otherwise H-covered Ge(110), reaction GeCl2(g) → GeCl2* (addition to dangling bonds; the Ge atom bridges the two sites) at two bonded surface atoms (bare Ge and bare Ge), 1.36 nm² cell by r2SCAN+rVV10 (remark: not checked against measurements) → reaction energy from separated reactants to product -1.03 eV
the reaction CH2CHCH* + O* → CHCHCH* + OH* on Rh(100) by RPBE//rev-vdW-DF2 (remark: not checked against measurements) → reaction energy with each species adsorbed separately -0.36 eV